Computed values

With r2SCAN, we obtain for a neutral Mg vacancy (site 3 of 3) in Li4Mg2SiGe (Cmm2) (32-atom cell, from the pure elements) (remark: doubtful) a formation energy of 0.39 eV.
Calculations on Sn substituting for Si in Ag2GeSiTe4 (Fmm2) (16.7% Sn) with PBEsol yield a lattice constant a of 8.315 Å, a lattice constant b of 9.830 Å, a lattice constant c of 11.71 Å, a mean distance from the doped site to its 4 nearest neighbours of 2.793 Å and a change in volume per atom of 1.187 %.
With vdW-DF2, we obtain for a Hf_Ti center (site 1 of 2) in TiAl3 (I4/mmm, No. 139) (12.5% Hf-doped) a density of states within about 0.4 eV of the Fermi level of 0.398 states/eV per atom.
Calculations on CaNi3 (R-3m, No. 166) with SevenNet-l3i5 (machine-learned potential) yield a formation energy of -0.18 eV/atom.